Crystal, Case, Method, Remark, Result
amorphous In-Ga-Zn-O (In:Ga:Zn = 2:1:3), "Zn atom (neighbours O at 1.95, 2.01 and 2.02 Å; H at 1.68 Å; nearest metal Zn at 2.67 Å; 1.68 Å from the defect) at interstitial H (charge -1; as H on metal; nearest metals Zn at 1.7 Å, Zn at 1.9 Å, Zn at 2.5 Å, Zn at 2.8 Å and Zn at 3.1 Å)", LAK on r²SCAN geometries, such values missed their lab check; a learned potential made the glass; usually not the lowest form at this charge; includes a lasting rearrangement of the glass, ⁶⁷Zn C_Q 17.6 MHz; asymmetry parameter η of the electric field gradient tensor 0.53
4H-carborundum, "Ti(Si)–Si(C) pair, 4H polytype, charge -1, spin 1/2, on the quasi-cubic site of C and the quasi-cubic site of Si, about Cs symmetry, nucleus: C with 4 Si at 1.92 to 1.97 Å and 1 Ti at 2.36 Å, 2.36 Å from the atom with the most spin", r²SCAN on HSE06 geometries, a mean over unlike nuclei or directions; in a test radical the isotropic part was over 25% off the all-electron value, ¹³C Fermi contact term a -4.06 MHz; anisotropic ¹³C HFC A_aniso (A∥ = A_iso + 2A_aniso) 2.62 MHz